formula; symmetry; theory; result
Cs4AsF; C2/c; r²SCAN+rVV10; volume 44 Å³/atom
Na1 Np1 Pd1 Se3; No. 11; HSE; calculated band gap 0.0 eV
Co1 Pt5 Rh4; No. 47; r²SCAN; formation energy 0.0 eV/atom
Ag1 In2 Zn2; No. 15; r²SCAN; "field gradient Vzz (Ag) 6.76 ×10²¹ V/m²; field gradient's asymmetry (Ag) 0.92; field gradient Vzz (Zn) -2.00 ×10²¹ V/m²; field gradient's asymmetry (Zn) 0.73; quadrupole coupling size (Zn) 5.91 MHz; highest NQR line (Zn) 1.63 MHz"